{"formula": "ordered Sr0.5Ca0.5TiGeO5", "sg": "No. 4", "xc": "hybrid DFT (HSE06)", "theoretical smallest valence-to-conduction band separation at the same k-point [eV]": 4.58}